Calculated properties

We ran r²SCAN on H_i in amorphous InGaZnO4 with a low mass density of 4.75 g/cm³ (H sitting 1.74 Å from the In it is bonded to, first O neighbour of H at 2.83 Å, defect in the -1 charge state) (remark: a learned potential made the glass; this method's wavenumbers just missed their lab check) and found that its top harmonic frequency among the H vibrations is 1711 cm⁻¹ and its Q_B(H) is -0.36 e.